First-principles data

## m-phase Hf0.5Zr0.5O2 (P21/c), Si dopant at 3.12% of cation sites, non-charge-compensated O vacancies at 3.12% of O sites, unstressed, disorder represented by a single Zr16Hf15SiO62 quasirandom cell
r2SCAN results
remark: not checked against measurements
energy relative to the polar orthorhombic Pca2_1 phase: -36.2 meV per formula unit

## calcium-doped monoclinic ZrO2, S.G. P21/c, 3.12% cation-site doping, O-site vacancies 1.56% compensating and 3.12% uncompensated, unstressed, disorder represented by a single Zr31CaO61 quasirandom cell
LDA results
remark: not checked against measurements; a structure wasn't relaxed in its final electronic state; sensitive to the k-mesh or electronic state
energy relative to the polar orthorhombic Pca2_1 phase: -28.3 meV per formula unit

## antipolar orthorhombic (Pbca) Hf0.5Zr0.5O2 where La occupies 6.25% of the cation sites and the O sublattice has 1.56% compensating and 1.56% uncompensated vacancies, unstressed, disorder represented by a single Hf15Zr15La2O62 quasirandom cell
PBEsol results
remark: not checked against measurements
energy relative to the polar orthorhombic Pca2_1 phase: -7.3 meV per formula unit

## antipolar Pbca polymorph of HfO2 co-substituted with aluminum (3.12% of metal sites) and yttrium (3.12% of metal sites) and compensated by oxygen vacancies (1.56% of oxygen sites), unstressed, disorder represented by a single Hf30AlYO63 quasirandom cell
LDA results
remark: not checked against measurements
energy relative to the polar orthorhombic Pca2_1 phase: -19.5 meV per formula unit

## antipolar orthorhombic (Pbca) Hf0.75Zr0.25O2 with Al on 12.5% of the cation sites and compensating vacancies on 3.12% of the O sites, stress-free, one quasi-random Hf21Zr7Al4O62 cell
r2SCAN+rVV10 results
remark: not checked against measurements
energy relative to the polar orthorhombic Pca2_1 phase: 1.9 meV per formula unit

## (Si,Ti)-codoped HfO2 in the non-polar Pbcn phase, with Si on 3.12% and Ti on 3.12% of cation sites, unstressed, disorder represented by a single Hf30SiTiO64 quasirandom cell
PBEsol results
remark: not checked against measurements
energy relative to the polar orthorhombic Pca2_1 phase: 32.3 meV per formula unit

## S-substituted tetragonal ZrO2 (P42/nmc) with S on 6.25% of the anion sites, fully relaxed Zr32O60S4 supercell
r2SCAN results
remark: the same calculation in r2SCAN+rVV10 missed its lab check; the tetragonal cell is distorted, and is tetragonal only on average
energy relative to the polar orthorhombic Pca2_1 phase: 31.6 meV per formula unit

## antipolar orthorhombic (Pbca) Hf0.25Zr0.75O2 with Sr on 3.12% of the cation sites and compensating vacancies on 1.56% of the O sites, stress-free, one quasi-random Zr24Hf7SrO63 cell
PBEsol results
remark: not checked against measurements
energy relative to the polar orthorhombic Pca2_1 phase: -11.9 meV per formula unit

## orthorhombic antipolar HfO2 (space group No. 61, Pbca) containing magnesium on 6.25% and niobium on 12.5% of its cation sites, unstressed, disorder represented by a single Hf26Nb4Mg2O64 quasirandom cell
r2SCAN+rVV10 results
remark: not checked against measurements
energy relative to the polar orthorhombic Pca2_1 phase: -13.0 meV per formula unit

## Y-substituted m-phase HfO2 (P21/c), cation-site fraction 12.5%, compensating vacancies on 3.12% of the O sites, dopants clustered on neighbouring sites, fully relaxed Hf28Y4O62 supercell
HSE06 on r2SCAN+rVV10 geometries results
remark: not checked against measurements
energy relative to the polar orthorhombic Pca2_1 phase: -52.8 meV per formula unit

## antipolar orthorhombic (Pbca) HfO2 with Eu on 18.8% of the cation sites and compensating vacancies on 4.69% of the O sites, stress-free, one quasi-random Hf26Eu6O61 cell
LDA results
remark: not checked against measurements; the polar phase is strongly distorted; a more distorted form of the stress-free polar phase is lower; a more distorted form of the stress-free antipolar phase is lower
energy relative to the polar orthorhombic Pca2_1 phase: -28.6 meV per formula unit

## Si/Sn co-doped tetragonal HfO2 (P42/nmc) with 6.25% Si and 6.25% Sn on the cation sites, unstressed, disorder represented by a single Hf28Si2Sn2O64 quasirandom cell
PBEsol results
remark: the same calculation in r2SCAN+rVV10 missed its lab check; the polar phase is strongly distorted; the tetragonal cell is distorted, and is tetragonal only on average
energy relative to the polar orthorhombic Pca2_1 phase: -29.6 meV per formula unit